DFT results

Calculations on the (001) surface of rock-salt MgS (film 10.4 angstroms in thickness) with MS2 yield an ionization potential (IP) of 5.76 eV.
Calculations on the (11-20) surface of CuPt-ordered Al0.5Ga0.5As (film 10.0 angstroms in thickness) with PBEsol yield an ionization potential (IP) of 5.16 eV.
With HSE06@PBE, we obtain for the (100) surface of tetragonal KMgBi (P4/nmm) (film 12.2 angstroms in thickness) an ionization potential (IP) of 3.83 eV.
Calculations on the (001) surface of insoluble anhydrite (CaSO4) (film 10.5 angstroms in thickness) with r2SCAN+D3(BJ)-ATM yield an ionization potential (IP) of 7.45 eV.